First-principles data

When Ag3Zn (space group I4/mmm) is calculated with GGA-PBEsol, the volume is 16.0 Å³ per atom.
We ran r2SCAN+rVV10 on InPtAl5 (space group P4/mmm) and found that its volume is 17.9 Å³ per atom.
When Hf<sub>4</sub>RhAg intermetallic (space group P4/mmm, #123) is calculated with TM, the volume is 19.2 Å³ per atom.
When Rb<sub>2</sub>SCl<sub>4</sub>IBr (space group I4mm, #107) is calculated with r2SCAN+SOC, the volume is 30.7 Å³ per atom.